DFT (r2SCAN) gives the DyCoCd(010) surface [Cmcm] an electron work function of 4.14 eV.
DFT (r2SCAN) gives the (110) surface of Fe2Co13 [C2/m] an electron work function of 4.56 eV.
r²SCAN+rVV10 gives the VAu₇(110) surface [Fm3̄m] an electron work function of 4.94 eV.
r²SCAN+rVV10 predicts that the La₂Ni₂Ag(001) surface [Immm] (without spin polarization) has an electron work function of 2.56 eV.